| Crystal | System | Functional | Ge effective coordination number | Average bond length of Ge [Å] | Hf effective coordination number | Average bond length of Hf [Å] | Zr effective coordination number | Average bond length of Zr [Å] |
|---|---|---|---|---|---|---|---|---|
| non-polar orthorhombic (Pbcn) Hf0.75Zr0.25O2 with Ge on 3.12% of the cation sites | stress-free, one quasi-random Hf23Zr8GeO64 cell | r²SCAN+rVV10 | 5.9 | 1.927 | 5.8 | 2.080 | 5.8 | 2.095 |